DFT results

## Cs2CuAgPo2 [P-4m2, No. 115]
DFT-r2SCAN results
remark: doubtful: the cell and its end members may not have kept one structure
energy of mixing from CsAgPo and CsCuPo in the P4/nmm structure: 19.91 meV/atom

## ordered In0.5Ga0.5Te [I4/mcm, No. 140]
DFT-r2SCAN results
remark: doubtful: differences from other cells or methods may come from unequal k-meshes, smearings or other settings
lowest optical phonon at the zone centre (negative if imaginary): -56.90 cm⁻¹

## Mg3BiI3 [Pm, No. 6]
DFT (LDA) results
hole mass (harmonic mean over directions): 0.291 m_e

## La2AlTe [Cmcm, No. 63], on the lattice of La2InTe
DFT-r2SCAN results
mean distance to the nearest neighbour: 3.159 Å
mean distance from the Al site to its 9 nearest neighbours: 3.274 Å